r²SCAN run on Nb (Im-3m), free-standing 0.47 nm thick (110) film, 2 atomic layers finished: DOS at EF = 1.41 states/(eV atom)
r²SCAN run on amorphous ternary oxide containing gallium and zinc in a mole ratio of 1 to 2, Zn atom (bonded to 3 O and 1 H; to 4 O without the defect; 1.87 Å from the defect) at an O vacancy holding two H (charge +2; as one H on metal and a hydroxyl; the missing O was bonded to 1 Ga and 3 Zn; nearest metals Ga at 1.9 Å, Zn at 1.9 Å, Zn at 2.1 Å, Zn at 2.8 Å and Zn at 3.3 Å) (remark: such values missed their lab check; a learned potential made the glass) finished: ⁶⁷Zn quadrupole coupling C_Q (eQV_zz/h) = 41.5 MHz, quadrupolar asymmetry parameter ηQ = 0.16
transition-state theory on optB88-vdW//r²SCAN+rVV10 run on methylated amorphous SiO2 (a model of SiOCH), with 2.8 Si-CH3 and 1.4 OH per nm², methylsilane adsorbed, 1.45 nm² cell, gas at 10 Pa (remark: not checked against measurements; one patch of a glass that a learned potential made; the slab may have a lower form) finished: lg θeq for molecular adsorption at 250 °C, with no reactions considered = -6.0
r²SCAN ΔSCF on r²SCAN+rVV10 geometries run on half-monolayer (2×1) phase of O in triply coordinated sites on Mo(110), N atom (bonded to H and 2 C, and to Mo of the surface; donating an H bond to O) of intact adsorbed HNMe2, coverage 0.89 × 10¹⁴ cm⁻² (remark: its lab check passed, but had no case like this) finished: binding energy Eb of the nitrogen 1s level with respect to the Fermi energy after calibration to one experimental line = 399.94 eV
r²SCAN run on amorphous In-Ga oxide (In:Ga = 1:5), O atom (bonded to 3 Ga; 2.65 Å from the defect) at an O vacancy (charge +2; the missing O was bonded to 3 Ga; nearest metals Ga at 2.1 Å, Ga at 2.6 Å, Ga at 2.7 Å, Ga at 3.1 Å and Ga at 3.4 Å) (remark: not checked against measurements; a learned potential made the glass; includes a lasting rearrangement of the glass; without the cell's charged background, about 0.2 eV higher per unit of positive charge; with the core hole its sign may differ) finished: initial-state ΔBE(O 1s) vs. the O mean in the defect-free film = 0.54 eV, O 1s BE shift (initial state only, same atom, defective minus pristine) = 0.49 eV
r²SCAN+rVV10 run on pristine Ru(0001), tetrakis(dimethylamido)hafnium adsorbed on a full inhibitor layer of pivalic acid (bound by tBuCOOH → C5H9O2* + ½ H2; 3.8 per nm²), 1.57 nm² surface unit cell finished: shortest intermolecular H···H contact (molecule to inhibitor) = 2.19 Å, z(Hf, precursor) − z(top heavy atom, undisturbed layer) = 3.6 Å, net Bader charge of the adsorbed molecule = 0.01 e
DD-r²SCAN run on GaN (gallium nitride), pair made of a Si atom occupying a Ga lattice site and F at an interstitial site, most stable geometry for each charge state (remark: not checked against measurements) finished: P_min (q = 0), lowest principal value of the elastic dipole tensor Pij (P > 0 for expansion) = 1.6 eV, middle principal value of the elastic dipole tensor Pij at q = 0 (positive = expands the crystal) = 3.2 eV, largest eigenvalue of the defect force-dipole tensor at charge 0 (positive when the defect expands the lattice) = 3.6 eV
r²SCAN-D4/SMD//B3LYP-D4 run on the aqueous oxidation of the Si-H bond of Si(SiH3)2F-H (a cluster model of silicon) by HO2⁻, 3 further explicit waters, etchant at 1 mol/L, multistep oxidation (remark: this method missed its lab check; no saddle was found, so a constrained structure stands in for it) finished: Gibbs free energy change at 25 °C from the separated reactants to transition state 1 (Si-O bond-forming step) = 17.1 kJ mol⁻¹
transition-state theory on ωB97M-V//r²SCAN+rVV10 run on amorphous Si3N4 with 4.3 NH2 and 4.3 NH per nm², reaction APTES → SiC9H23NO3* (in which the surface's N-Si bond parts; APTES = (3-aminopropyl)triethoxysilane), 1.16 nm² cell, gas at 10 Pa (remark: r2SCAN+rVV10 missed its lab check on sticking probabilities; crowded by its periodic images; its edge-sharing tetrahedra may be unusually reactive; one patch of a glass that a learned potential made; other bonds change too; the product can fall back, so it assumes a further step that takes 1 s; the slab has a lower form; with estimated vibrations) finished: log10(net TOF / s⁻¹) at 150 °C, without competing reactions = -4.6, log10(net TOF / s⁻¹) at 250 °C, without competing reactions = -4.1, log10(net TOF / s⁻¹) at 350 °C, without competing reactions = -3.9, log10(net TOF / s⁻¹) at 450 °C, without competing reactions = -4.9
rev-vdW-DF2 run on RhH (rhodium monohydride) (Fm-3m) (remark: not checked against measurements) finished: harmonic formation free energy at 200 °C relative to solid Rh and gaseous H2 at 1 bar = 0.156 eV per atom, harmonic formation free energy at 300 °C relative to solid Rh and gaseous H2 at 1 bar = 0.179 eV per atom, harmonic formation free energy at 400 °C relative to solid Rh and gaseous H2 at 1 bar = 0.201 eV per atom
HSE06 on r²SCAN+rVV10 geometries run on AlN (wurtzite), Zn content 16.7% and Si content 16.7% of cation sites, film orientation (0001), -3% biaxial strain, Al32Zn8Si8N48 simulation cell, one quasi-random structure (remark: this method missed its lab check) finished: calculated Eg (counting any defect levels) = 4.03 eV
harmonic transition-state theory on r²SCAN+rVV10//rev-vdW-DF2 run on CHC* + O* → C2* + OH* on Rh(111) (remark: the same calculation in rev-vdW-DF2 missed its lab check on barriers; the slab's lower magnetic state isn't used) finished: common logarithm of the rate constant of the forward reaction in s⁻¹ per site, at 200 °C and unit coverages = -4.2, common logarithm of the rate constant of the forward reaction in s⁻¹ per site, at 300 °C and unit coverages = -1.1, common logarithm of the rate constant of the forward reaction in s⁻¹ per site, at 400 °C and unit coverages = 1.0, log10 of the backward rate constant in site⁻¹ s⁻¹ at 300 °C and unit coverages = 5.2
HSE06 run on C-type yttrium oxide, Ti at an interstitial site (remark: a lower state may be missing; this method missed its lab check on levels) finished: full width at half maximum of the emission band at 300 K for hole capture at charge +2 = 0.69 eV
r²SCAN+rVV10 run on diamond (111) slab with every top-layer C capped by a single H, band of the symmetric Mo-O stretch of O bonded to Mo (one mode per cell) at the reacting site after the step C-H* + MoO2Cl2 → C-MoO2Cl* + HCl, 0.9 nm² supercell (remark: not checked against measurements; the product may have lower forms) finished: IR intensity per cell from the dynamic dipole normal to the surface = 17 km/mol
LAK ΔSCF on r²SCAN geometries run on amorphous In-Ga-Zn oxide (In:Ga:Zn = 4:2:3), Ga atom (neighbours O at 1.81, 1.84 and 1.85 Å; H at 1.63 Å; nearest metal Zn at 2.79 Å; 1.63 Å from the defect) at an O vacancy holding one H (charge +1; as H on metal; the missing O was bonded to 1 In, 1 Ga and 1 Zn; nearest metals Ga at 1.8 Å, In at 2.1 Å, Zn at 2.4 Å, In at 3.2 Å and Zn at 3.3 Å) (remark: not checked against measurements; a learned potential made the glass; without the cell's charged background, about 0.2 eV higher per unit of positive charge) finished: Ga 2p chemical shift in binding energy, referenced to the average of all Ga sites in the defect-free film = 0.55 eV
HSE06 on r²SCAN geometries run on beryllium-doped P6₃mc GaN with 2.08% substitution on the gallium sublattice (9.2×10²⁰ dopant atoms/cm³), periodic dopants in the neutral charge state, lattice vectors of the r2SCAN-relaxed undoped host, spin-orbit effects omitted (remark: this method missed its lab check) finished: calculated doping-induced band gap change between the host-like band edges = -0.053 eV
HSE06 run on 4H-silicon carbide (P6_3mc), Fe at an interstitial site, 4H polytype, charge -1, spin 1/2, about C1 symmetry, nucleus: C with 4 Si at 1.80 to 2.03 Å and 1 Fe at 1.98 Å, 1.98 Å from the atom with the most spin finished: carbon-13 contact hyperfine coupling = -4.88 MHz, anisotropic ¹³C HFC A_aniso (A∥ = A_iso + 2A_aniso) = 4.28 MHz, net spin within the atom's Voronoi cell = 0.048 electrons, p contribution to the site's PAW-sphere spin magnetisation = 0.026 electrons
scalar-relativistic CCSD(T) run on isolated system of one neutral rubidium atom and one neutral palladium atom, lowest state found, referenced to the free atoms (remark: not checked against measurements) finished: interaction energy ΔE_int at 1.6 Å = 11.42 eV, interaction energy ΔE_int at 1.8 Å = 3.678 eV, interaction energy ΔE_int at 2 Å = 0.615 eV, interaction energy ΔE_int at 2.2 Å = -0.543 eV, interaction energy ΔE_int at 2.4 Å = -0.977 eV
ωB97M-V//ωB97X-D3(BJ) run on gaseous Ti(NHMe)3, name: tris(methylamido)titanium (remark: not checked against measurements) finished: adiabatic ionization energy = 5.94 eV
r²SCAN run on Ta4N3 (I4/mmm), Cu solute, ordered alloy, rich limits from the elemental phases or the onset of spontaneous vacancy formation, competing phases neglected (remark: not checked against measurements; this route is in doubt) finished: equilibrium interstitial diffusion activation energy Q in the Ta-rich limit, measured from its lowest-energy site = 6.30 eV, equilibrium interstitial diffusion activation energy Q in the N-rich limit, measured from its lowest-energy site = 6.58 eV
ωB97M-V/SMD//B3LYP-D4 with no outer waters run on neutral complex [NbO(NH2OH)(OH)3(H2O)] in water, distorted octahedral, singlet, ligand bound by 1 O on N, protonated at amine N; ligand, in any protonation state: hydroxylamine finished: intrinsic atomic orbital partial charge on niobium = 1.79 e, total IAO charge on coordinated NH2OH = 0.25 e, O(oxo) IAO charge = -0.73 e, IAO charge on the water ligand = 0.10 e, average IAO charge per hydroxide ligand = -0.47 e, intrinsic atomic orbital (IAO) charge of the most positive hydrogen = 0.426 e
r²SCAN+rVV10 run on polar orthorhombic (Pca21) Hf0.5Zr0.5O2 with Ca on 3.12% of the cation sites and compensating vacancies on 1.56% of the O sites, stress-free, one quasi-random Zr16Hf15CaO63 cell, uniform polarization reversal with oxygen crossing the cation planes, through Pbcm finished: mean anion displacement relative to the cations = 0.701 Å, Z* of an anion averaged over its travel = -2.01 e
HSE06 run on monoclinic gallium oxide, C at an interstitial site, charge +3, spin 1/2, about Cs symmetry, nucleus: O with 1 C at 1.35 Å and 1 Ga at 1.96 Å, 1.35 Å from the atom with the most spin (remark: this charge is never the stable one) finished: p contribution to the site's PAW-sphere spin magnetisation = 0.040 electrons
HISS run on Si dangling bond (backed by three Si) near the interface of HfO2/nitrided SiO2 on Si(001), 1.1 Å inside the Si from interface 1, where its top (001) surface meets SiO2 (remark: one site in one model; shallow levels aren't counted) finished: stable charge state q for EF = EV (Si) = 1 e, charge state of lowest formation energy at the Si conduction band minimum = -1 e